RuRh2 (11-20) surface (space group P-3m1), 6.7 Å thick film by BLYP -> work function 3.95 eV
Ta2W3, (001) film, about 8 Å thick ({100} on the underlying cubic axes), with Nb for the outermost W by GGA-PBEsol -> work function 3.96 eV